PBE0-D3(BJ) predicts that the gas-phase reaction Si(OMe)4 → Si(OMe)3 + OMe (remark: not checked against measurements) has a ΔH_diss(298 K) of the bond of 486.7 kJ/mol and a reaction entropy ΔS_r (298 K, 1 bar) of 185 J/(mol K).